Simulation summary

According to hybrid DFT (HSE06), H on F's site in CaF2 (Fm-3m) has a highest stable charge state of 2 e.
At the hybrid DFT (HSE06) level, K_Ga in IGZO (R3m) (remark: a further charge may be stable) shows a highest stable charge state of 0.00 e and a lowest stable charge state of -2 e.
At the DD-RSH-CAM level, Si_i in cubic boron monoarsenide (remark: a lower state may be missing; this method missed its lab check) shows a highest stable charge state of 2 e and a lowest stable charge state of -1 e.
At the DD-RSH-CAM level, P_i in YAG (yttrium aluminium garnet) (Ia-3d) (remark: a lower state may be missing; this method missed its lab check) shows a highest stable charge state of 5 e.
At the DD-RSH-CAM level, Pt_Ga in CuAu-I Ga0.5Al0.5As (atomically ordered alloy) (remark: a charge may not be stable) shows a highest stable charge state of 2 e.
At the hybrid DFT (HSE06) level, Ru_Ti in tetragonal perovskite barium titanium oxide (remark: the perfect host is probably unstable at 0 K; a charge may not be stable) shows a highest stable charge state of 4 e.
At the r²SCAN+rVV10 with HSE06 band edges level, Mo_Ge in rhombohedral germanium(II) telluride (remark: a further charge may be stable; this method missed its lab check) shows a highest stable charge state of 1 e and a lowest stable charge state of 0.00 e.
According to hybrid DFT (HSE06), Li_Si in zinc-blende Ge0.5Si0.5 (remark: a charge may not be stable) has a highest stable charge state of 1 e and a lowest stable charge state of -3 e.
At the DD-RSH-CAM level, Cu_i in 2H-tungsten(IV) selenide (remark: a lower state may be missing; a further charge may be stable; this method missed its lab check) shows a highest stable charge state of 1 e and a lowest stable charge state of 0.00 e.
At the hybrid DFT (HSE06) level, a vanadium–vacancy pair, with V substituting for Mo and the vacancy on the S sublattice, in free-standing single-layer 2H-MoS2 shows a most positive stable charge state of 0.00 e and a most negative stable charge state of -1 e.
At the r²SCAN with HSE06 band edges level, B on Mg's site in MgO (Fm-3m) (remark: this method missed its lab check) shows a highest stable charge state of 1 e and a lowest stable charge state of -1 e.
At the r²SCAN with HSE06 band edges level, interstitial Ti in ScAl7N8 (Cm) (an ordered alloy) (remark: a lower state may be missing; a further charge may be stable) shows a highest stable charge state of 4 e.
According to hybrid DFT (HSE06), As-site Br in B3 aluminium arsenide has a highest stable charge state of 2 e and a lowest stable charge state of 0.00 e.
According to hybrid DFT (HSE06), a vacancy of Se in free-standing monolayer 1T-SnSe2 has a most positive stable charge state of 2 e and a most negative stable charge state of 0.00 e.
According to DD-RSH-CAM, Sn on Si's site in FeSi-type RuSi (P213) (remark: a further charge may be stable; this method missed its lab check) has a highest stable charge state of 0.00 e.
At the hybrid DFT (HSE06) level, Cl_i in zinc telluride (remark: a lower state may be missing; this method missed its lab check) shows a highest stable charge state of 1 e and a lowest stable charge state of -1 e.
According to DD-RSH-CAM, Ti_Li in ferroelectric lithium metatantalate (remark: this method missed its lab check) has a highest stable charge state of 3 e and a lowest stable charge state of -1 e.
At the r²SCAN with HSE06 band edges level, C_O in tausonite (strontium titanium oxide) (remark: a further charge may be stable) shows a highest stable charge state of 4 e and a lowest stable charge state of -2 e.
At the hybrid DFT (HSE06) level, Ta_C in 4H-carborundum (P63mc) (at the 2a Wyckoff position with 4 Si nearest neighbours, average distance 1.89 Å) (remark: a further charge may be stable) shows a highest stable charge state of 3 e and a lowest stable charge state of -1 e.
At the r²SCAN with HSE06 band edges level, K_Si in ordered Ge0.25Si0.75 (P-4m2) (ordered alloy, Wyckoff position 2g with 2 Si and 2 Ge neighbors at an average distance of 2.38 Å) (remark: this method missed its lab check) shows a highest stable charge state of 1 e and a lowest stable charge state of 0.00 e.
According to hybrid DFT (HSE06), Mn_i in m-hafnium dioxide (remark: a lower state may be missing; a charge may not be stable; the carriers may be the host's own; this method missed its lab check) has a highest stable charge state of 4 e.
At the DD-RSH-CAM level, interstitial B in alpha-Ga2O3 (R-3c) (remark: a lower state may be missing; this method missed its lab check) shows a highest stable charge state of 3 e and a lowest stable charge state of 0.00 e.
At the DD-RSH-CAM level, Ni_B in h-boron nitride (remark: a charge may not be stable; this method missed its lab check) shows a highest stable charge state of 2 e and a lowest stable charge state of -2 e.
At the hybrid DFT (HSE06) level, W_Zr in tetragonal zirconium oxide shows a highest stable charge state of 2 e and a lowest stable charge state of -4 e.